PBEsol run on Ti₂V₂Ir(110) (No. 139), film thickness 4.3 Å finished: electronic density of states near the Fermi level (within about 0.2 eV) = 1.685 states/eV per atom
HSE06 run on Sc₃PdO, thin (100)-oriented layer, ~9 Å thick, indexed on the ordered crystal's axes, outermost Sc replaced by Lu finished: electronic density of states near the Fermi level (within about 0.2 eV) = 0.544 states/eV per atom
HSE06 run on PtAu₃ (No. 139) finished: electronic density of states near the Fermi level (within about 0.2 eV) = 0.200 states/eV per atom
LDA run on FeSb₂O₆(100) (No. 136), film thickness 4.7 Å finished: electronic density of states near the Fermi level (within about 0.2 eV) = 0.205 states/eV per atom, DOS spin polarization near EF = -55.95 %, maximum spin magnetic moment on a single atom = 3.641 μ_B
HSE06 run on TaCoCuAl(110) (No. 99), film thickness 9.9 Å finished: electronic density of states near the Fermi level (within about 0.2 eV) = 0.440 states/eV per atom
rev-vdW-DF2 run on TiW₂ (No. 139) finished: electronic density of states near the Fermi level (within about 0.2 eV) = 0.966 states/eV per atom, mean Fermi velocity ⟨vF⟩ = 4.322 10⁵ m/s
r²SCAN run on Sc₂IrCoGa₄(010) (No. 38), film thickness 4.1 Å finished: electronic density of states near the Fermi level (within about 0.2 eV) = 0.837 states/eV per atom
SOGGA run on Sc₅SnTe₅(100) (No. 12), film thickness 18.4 Å finished: electronic density of states near the Fermi level (within about 0.2 eV) = 0.392 states/eV per atom
PBEsol run on VSiSb(100) (No. 129), film thickness 3.5 Å (remark: doubtful) finished: electronic density of states near the Fermi level (within about 0.2 eV) = 0.675 states/eV per atom
PBEsol run on ordered Ta₁.₅Nb₁.₅Pt(10-10) (No. 155), film thickness 6.3 Å finished: electronic density of states near the Fermi level (within about 0.2 eV) = 1.101 states/eV per atom
HSE06 run on CrRh₅(10-10) (No. 189), film thickness 8.0 Å finished: electronic density of states near the Fermi level (within about 0.2 eV) = 0.783 states/eV per atom
r²SCAN+D3(BJ) run on RhPt₂Zn(11-20) (No. 166), film thickness 9.6 Å finished: electronic density of states near the Fermi level (within about 0.2 eV) = 0.866 states/eV per atom, DOS spin polarization near EF = -11.31 %, maximum spin magnetic moment on a single atom = 1.198 μ_B
r²SCAN run on LaZrAs (P4/nmm) finished: electronic density of states near the Fermi level (within about 0.2 eV) = 0.805 states/eV per atom
PBEsol run on RuPtNi₂Al₂, thin (110)-oriented layer, around 8 angstroms thick, outermost aluminum swapped out for copper finished: electronic density of states near the Fermi level (within about 0.2 eV) = 1.053 states/eV per atom, DOS spin polarization near EF = -2.39 %, maximum spin magnetic moment on a single atom = 0.256 μ_B
LDA run on HfGaAl(100) (No. 129), film thickness 3.8 Å (remark: doubtful) finished: electronic density of states near the Fermi level (within about 0.2 eV) = 0.961 states/eV per atom
HISS run on Ti₄FeZn (No. 123) finished: electronic density of states near the Fermi level (within about 0.2 eV) = 0.437 states/eV per atom